{"compound": "melt-quenched amorphous Si–Al–Sr–Ti–O–N (15.7 at.% Si, 12.3 at.% Al, 11.5 at.% Sr, 3 at.% Ti, 38 at.% O and 19.6 at.% N)", "method": "DFT-r2SCAN", "remark": "a learned potential made the glass", "theoretical electronic gap counting tail states [eV]": 2.677}